With DFT (r2SCAN), we obtain for Ag diffusion along the coincidence interface of Cu(111) with N-terminated WC-type TaN(0001) (matched at 4:3 surface cells, rotated by 30°, TaN strained by -0.6% and -0.6%) (remark: this method missed its lab check; an idealized interface) a migration barrier of the Ag_Cu–V_Cu complex in the [-101] direction of 0.90 eV and a migration barrier of the Ag_Cu–V_Cu complex in the [1-21] direction of 0.90 eV. Calculations on a substitutional cadmium impurity at the tin site (CdSn) in tetragonal rutile SnO2 (charge +1, spin 3/2, about C1 symmetry, nucleus: Sn with 6 O at 2.01 to 2.11 Å, 2.11 Å from the atom with the most spin, mean of 2 alike) with r²SCAN on HSE06 geometries (remark: the isotropic part lacks core polarization) yield an a_iso(¹¹⁹Sn) of 92.6 MHz and a ¹¹⁹Sn dipolar hyperfine coupling T (A∥ = a_iso + 2T) of 1.44 MHz. With r²SCAN+rVV10, we obtain for the (V_S + F) complex near the h-BN/monolayer-MoS2 interface (within 1L MoS2, 1.5 Å away from interface no. 1) (remark: one site in one model; includes a wider rearrangement of the stack; a broken-symmetry spin state; not checked against measurements) a binding energy (positive if bound) relative to interstitial F 0.2 Å into the monolayer MoS2 (Fermi level at the CBM of monolayer MoS2) of 1.45 eV. Calculations on ZrC (space group Fm-3m) (in tension along [110], other stresses relaxed) with DFT (r2SCAN) (remark: past the first instability in r2SCAN) yield a Cauchy stress at 15% tensile strain of 42.7 GPa, a Cauchy stress at 17.5% tensile strain of 46.4 GPa, a Cauchy stress at 20% tensile strain of 49.3 GPa, a Cauchy stress at 22.5% tensile strain of 51.5 GPa, a Cauchy stress at 25% tensile strain of 53.0 GPa and a Cauchy stress at 27.5% tensile strain of 53.9 GPa. With r²SCAN+rVV10, we obtain for a loss peak (mostly the O-H stretch of hydrogen-bonded OH bonded to Si) in the infrared difference spectrum (after less before, reacting groups only, field normal to the surface, 20 cm-1 line width) of the step O-MoOCl3* + NH3 → O-MoOCl2(NH2)* + HCl (earlier: MoOCl4 binds at O-H and loses Cl as HCl) on (101) surface of α-cristobalite SiO2 with 4.9 Q³ silanols/nm² (slab model with a cell area of 1.6 nm²) (remark: such values missed their lab check in r2SCAN+rVV10; the product may have lower forms) a wave number (harmonic) of 3677 1/cm. With harmonic transition-state theory on RPBE//rev-vdW-DF2, we obtain for Rh(hfac)(CO)2* → Rh(hfac)(CO)* + CO* on Rh(111) + 15.9 Zn/nm² (1.57 nm² cell, hfac: hexafluoroacetylacetonate) (remark: the barrier may be too high, as the path starts above the reactants' lowest state; may be too fast, as any rise to the separated fragments isn't counted) a log10 of the reaction probability per gas-surface collision at 300 °C of -18.0. With transition-state theory with Eckart tunneling on r²SCAN-D4//ωB97X-D3(BJ), we obtain for the gas-phase reaction TiF4 + HBr → TiBrF3 + HF (remark: the same calculation in ωB97M-V missed its lab check on rates) a log10(k∞/cm³ molecule⁻¹ s⁻¹) at 100 °C of -18.1, a log10(k∞/cm³ molecule⁻¹ s⁻¹) at 200 °C of -16.9, a log10(k∞/cm³ molecule⁻¹ s⁻¹) at 300 °C of -16.1 and a log10(k∞/cm³ molecule⁻¹ s⁻¹) at 400 °C of -15.6. Calculations on a shorted capacitor of polar (Pca21) Hf0.5Zr0.5O2 (001) between O-ended RuO2(100) electrodes (8 cation planes thick, ordered alloy, rutile RuO2 strained to fit the film, abrupt single-domain model, polarization counted from cubic fluorite, with 1 O removed for each outermost cation at its top interface, at the bottom electrode) with PBEsol with a finer k-mesh on r²SCAN+rVV10 geometries (remark: the same calculation in r2SCAN+rVV10 missed its lab check; an electrode reconstructed; sensitive to spin; includes any change in the interface's bonding) yield a Φn(P away from electrode) − Φn(P toward electrode) of 1.56 eV. With ωB97M-V/SMD//B3LYP-D4, we obtain for the wet-etch scission of the Si-Si bond of the Si-rich SiN_x model cluster SiH2(NH2)-SiH3 by OH⁻ (explicit solvation by 3 further H2O, 1 mol dm⁻³ etchant, by an associative mechanism) (remark: this method missed its lab check) a contribution of the gas-phase electronic energy to Δ‡G at T = 25 °C of -49.5 kJ mol⁻¹, a solvation contribution to the Gibbs free energy of activation (implicit solvent, 25 °C) of 35.3 kJ mol⁻¹, a vibrational zero-point term in the activation Gibbs energy at T = 25 °C of 1.9 kJ mol⁻¹, a finite-temperature enthalpy correction to the Gibbs free energy barrier (without ZPVE) at 25 °C of -1.3 kJ mol⁻¹ and a -TΔS term in the Gibbs free energy barrier at 25 °C of 51.3 kJ mol⁻¹. With hybrid DFT (HSE06), we obtain for interstitial Cl in CaF2 (space group Fm-3m) (remark: the guest may have taken a host atom's site) a shortest Cl–F separation, defect charge +3 of 1.77 Å. Calculations on the gallium-vacancy pair (GaAl–VN) in w-AlN (charge -2, spin 1/2, about Cs symmetry, nucleus: Al with 3 N at 1.99 to 2.01 Å, with the most spin) with hybrid DFT (HSE06) yield a ²⁷Al quadrupolar coupling constant of 5.19 MHz, an asymmetry parameter η of 0.64, a net spin within the atom's Voronoi cell of 0.228 electrons, a PAW-sphere s spin population of the atom of 0.008 electrons, a local p-channel spin population (PAW-sphere projection) of 0.042 electrons and a d contribution to the site's PAW-sphere spin magnetisation of 0.023 electrons. Calculations on the lanthanum-silicon pair (LaHf–SiHf) in HfZrO4 (space group Pc, #7) (polar orthorhombic phase, Hf and Zr in alternate (001) planes, charge 0, spin 1/2, about C1 symmetry, nucleus: Hf with 7 O at 2.07 to 2.20 Å, 2.14 Å from the atom with the most spin) with DD-PBE0 on HSE06 geometries (remark: a lower, rearranged state exists) yield a net spin within the atom's Voronoi cell of -0.008 electrons.